Calculated properties

When zinc-blende ZnS (F-43m) (-1% equibiaxial strain in (110)) is calculated with PET-MAD-S 1.6 (machine-learned potential), the energy relative to the unstrained cell is 1.777 meV/atom and the mean in-plane stress, positive in tension is -1.454 GPa.